Simulation summary

Calculations on the reaction MeOH → OMe* + H* (dissociative adsorption) on bare anatase TiO2(101) (1.16 nm² cell) with r²SCAN+rVV10 yield a saddle-point distance R(H···O) of the bond formed in the reaction of 1.17 Å, a saddle-point distance R(O···Ti) of the bond formed in the reaction of 2.00 Å, a TS bond length of the scissile H-O bond of 1.33 Å and a lower limit of the transition-state imaginary vibrational frequency of 964 cm-1. With r²SCAN+rVV10, we obtain for the reaction Si-O-H* + Ti(OMe)4 → Si-O-Ti(OMe)3* + MeOH (next cycle's ligand exchange; following O-H* + SiCl4 → O-SiCl3* + HCl and then O-SiCl3* + H2O → O-SiCl2(OH)* + HCl and then O-SiCl2(OH)* + H2O → O-SiCl(OH)2* + HCl and then O-SiCl(OH)2* + H2O → O-Si(OH)3* + HCl; the grafted Si is bonded to one O of the surface) on (101)-oriented alpha-cristobalite SiO2 with a silanol number of 4.9 OH/nm2 (all single silanols) (in-plane supercell area of 1.63 nm²) a saddle-point distance R(H···O) of the bond formed in the reaction of 1.28 Å, a saddle-point distance R(Ti···O) of the bond formed in the reaction of 2.21 Å, a TS bond length of the scissile O-H bond of 1.14 Å, a TS bond length of the scissile Ti-O bond of 2.04 Å and a lower limit of the transition-state imaginary vibrational frequency of 480 cm-1. With r²SCAN+rVV10, we obtain for the reaction OH* + H2O2 → OOH* + H2O (surface group's replacement) on hydroxylated hexagonal La2O3(0001) surface with 10.0 OH/nm² (A = 1.20 nm² per surface cell) a TS distance between the H and O atoms that become bonded of 1.17 Å, a TS distance between the La and O atoms that become bonded of 2.71 Å, a TS bond length of the O–H bond that is cleaved of 1.25 Å, a TS bond length of the shorter of the two La–O bonds that are cleaved of 2.57 Å, a TS bond length of the longer of the two La–O bonds that are cleaved of 2.83 Å and a lower limit of the transition-state imaginary frequency of 104 cm-1. Calculations on the reaction OH* + N2H4 → NHNH2* + H2O (surface group's replacement) on hydroxylated wurtzite ZnO(0001) with 5.6×10¹⁴ cm⁻² bridging OH groups (A = 1.08 nm² per surface cell) with r²SCAN+rVV10 (remark: the polar slab has an unscreened field) yield a TS distance between the H and O atoms that become bonded of 1.27 Å, a TS distance between the Zn and N atoms that become bonded of 2.08 Å, a TS bond length of the N–H bond that is cleaved of 1.23 Å, a TS bond length r(Zn–O), shortest of 3 bonds broken in the reaction of 1.95 Å, a TS bond length r(Zn–O), longest of 3 bonds broken in the reaction of 3.88 Å and a lower limit of the transition-state imaginary frequency of 407 cm-1.